[r2SCAN meta-GGA] β-Si3N4, H_i-O_i pair, net magnetization 0 μB (q = +1), 1 μB (q = 0) (remark: one charge is never the lowest (negative U); the carrier changes its orbital on the way; from an extrapolated curve; such barriers missed their lab check, and real ones can be far lower): classical activation energy for electron capture at charge +1, from the CC diagram = 0.10 eV, activation barrier for capture of an electron at charge +1, Marcus model = 0.01 eV, classical h⁺ capture barrier (CCD curve crossing, q_initial = 0) = 0.97 eV, Marcus barrier height for hole trapping at the defect with charge 0 = 0.90 eV
[HISS] wurtzite AlN, point defect C_i, μ_tot(q = -1) = 1 μB, μ_tot(q = -2) = 0 μB, q = -1 in a metastable atomic configuration (remark: such barriers missed their lab check, and real ones can be far lower): classical activation energy for electron capture at charge -1, from the CC diagram = 0.14 eV, activation barrier for capture of an electron at charge -1, Marcus model = 0.13 eV